Formula, Space group, Functional, Remark, ΔE_mix vs. I-42d AgAlS2 and I-42d AuAlS2 [meV atom⁻¹]
tetragonal AgAuAl2S4 (silver gold aluminum sulfide), I-4, TM, doubtful: the cell and its end members may not have kept one structure, -0.544